Computed values

r²SCAN gives helium interstitial migration in nickel a migration barrier (in all three dimensions) of 0.17 eV.
r2SCAN+U gives Mg and Mn on each other's sites in Mg14CoMnO16 [P4/mmm] (charge: 0) an energy to exchange two nearby atoms of -0.08 eV.
r2SCAN with HSE06 band edges gives nitrogen at the oxygen position in CsK₂Ho(PO₄)₂ [P3̄m1] (Wyckoff position 6i (0.18, 0.82, 0.66)) a unpaired electrons (charge +1) of 2, a unpaired electrons (charge 0) of 1 and a unpaired electrons (charge -1) of 0.00.
r²SCAN gives the (001) thortveitite-type dicalcium diarsenate surface (terminated by half a layer of Ca, with 2 O beneath, from the bulk band edges) an electron affinity of 3.36 eV.
r2SCAN with HSE06 band edges gives F vacancy in Rb2NaAl6F21 [C2] (site 4c at 0.14 0.72 0.12) (remark: By its imaginary polar vibration the perfect crystal would distort at 0 K, and these numbers are for the undistorted form) a zero phonon line (hole capture at charge 0) of 7.28 eV, a relaxation energy (hole capture at charge 0) of 2.46 eV, a mean phonon energy (hole capture at charge 0) of 55 meV, a lower bound on the Huang Rhys factor (hole capture at charge 0) of 44.7, a classical barrier to nonradiative capture (hole capture at charge 0) of 2.37 eV and an emission peak if radiative (hole capture at charge 0) of 4.83 eV.
r2SCAN with HSE06 band edges predicts that aluminum at the germanium position in magnesium germanium nitride [Cm] (2a site (0.75, 0, 0.27), in equilibrium with the host's decomposition products) (remark: further charges may be stable) has a formation energy with Fermi level at valence band top (charge 0) of 1.32 eV and a formation energy with Fermi level at valence band top (charge -1) of 1.93 eV.
HSE gives the (101) NiV₂Te₂O₁₀ surface [P1̄] (terminated by half a layer of Te, with O beneath, from the bulk band edges) an electron affinity of 4.42 eV.
r2SCAN with HSE06 band edges gives aluminum at the beryllium position in Be₂SnSiAs₄ [I4̄] (crystallographic site 2c, frac. coords. [0, 0.5, 0.25]) a transition level above valence band (+1/0) of 1.29 eV and a transition level below conduction band (+1/0) of 0.03 eV.